r2SCAN predicts that LiMnTe2 (space group #58) has an E_f of -0.72 eV per atom.
r2SCAN predicts that La3AgO5 (space group #62) has a mass density of 6.25 g/cc, an energy relative to the most stable decomposition products of 40 meV/atom and an atomization energy per atom of 6.28 eV per atom.
r2SCAN gives Ba2Sb2Te5 (space group #18) a volume of 38.0 Å3/atom.
r2SCAN+DMFT at 600 K with a fixed double counting, paramagnetic predicts that ScMnB3C (space group #55) (double counting: fixed, bands: r2scan, kelvin: 600) has a paramagnetic DMFT band gap of 0.0 eV, a DMFT mass renormalization of 1.33, a γ_DMFT per f.u. of 5.7 mJ/(mol K²), a DMFT persistent local moment of 0.31 Bohr magnetons and a maximum root-mean-square z component of the instantaneous local moment in DMFT of 1.73 Bohr magnetons.
r2SCAN+rVV10 predicts that the (100) face of NaLiHgGe (space group #2) has a γ_surf of 0.43 J m-2.
r2SCAN gives Nb3Fe3H (space group #227) a net magnetic moment μ of 0.95 μ_B/atom.
HSE06 with spin-orbit coupling gives SrSn6 (space group #166) a bandgap calculated using HSE06 with SOC of 0.00 eV and an E_inv (HSE06, negative for inverted bands) of -0.22 eV.
r2SCAN+U gives FeMoO4 (space group #13) an energy of the lowest non-altermagnetic order relative to the lowest altermagnetic order of -9.1 meV per magnetic atom.